First-principles data

compound	space group	system	functional	remark	result	experiment
Bi1 S1 Sb1 Te2	-	arsenic dopant on a tellurium site (As_Te) (next to 3 Sb) in a sheet, with 12.5% arsenic	GGA-PBEsol	doubtful: the k-mesh, or the interpolation on it, may be too coarse	net spin moment of the cell 0.999 μB; largest spin moment on one atom 0.083 μB	-
TeO2 (tellurium(IV) oxide)	No. 96	-	HSE06@PBE	-	theoretical widest gap near the Fermi level 4.114 eV; theoretical gap between filled and empty levels 4.114 eV	optical gap 3.75 eV (α)
Cr3 Fe4	No. 12	-	GGA-PBEsol	-	lattice constant a 8.365 Å; lattice constant b 3.988 Å; lattice constant c 4.640 Å; density 8.206 g/cm³; mean distance to the nearest neighbour 2.383 Å; β of the conventional cell 97.29 °	-
Hf2 S3 Se1 Te4 Zr2	-	atomically thin sheet	GGA-PBEsol	-	mean distance to the nearest neighbour 2.647 Å; height between the outermost atoms 3.803 Å; lattice constant a 7.391 Å; lattice constant b 13.06 Å; mean distance from Se to its 3 nearest neighbours 2.673 Å; mean distance from S to its 3 nearest neighbours 2.538 Å	-
Si4GeC3	P-43m	Ga substituting for Si, 25% Ga	r²SCAN+D3(BJ)	-	density of states within about 0.4 eV of the Fermi level 0.216 states/eV per atom	-
Pd3 Pt1 S4	No. 69	-	r²SCAN	-	density 7.095 g/cm³; mean distance to the nearest neighbour 2.324 Å; lattice constant a 6.990 Å; lattice constant b 6.992 Å; lattice constant c 12.31 Å; mean distance from Pt to its 4 nearest neighbours 2.320 Å	-
La1 Ru1 Si3(100) surface	No. 107	8.5 Å thick	r²SCAN	doubtful: it includes the strain energy of another functional's geometry	surface energy 1.33 J/m2	-
Ge2 Pd1 Ru1(100) surface	No. 4	14.5 Å thick	GGA-PBEsol	-	mean distance to the nearest neighbour 2.503 Å; distance between the film's outermost nuclei 12.80 Å; shortest distance between two atoms 2.472 Å	-